Simulation summary

clean NiAl(110), S atom (bonded to 2 Ni and 2 Al of the surface) of reacted SF4 (split into S (on Al and Ni), 2 × F (on Al and Ni) and 2 × F (on Al)), coverage 1.08 per nm² | r2SCAN+rVV10 (remark: other products may be lower) | bond length between adsorbate S and surface Ni: 2.29 angstrom | minimum adsorbate–substrate bond length d(S–Al): 2.31 angstrom | maximum bond length r_max(S–Al_surf): 2.42 angstrom | vertical distance above the highest heavy atom of the adsorbate-free surface: 1.4 angstrom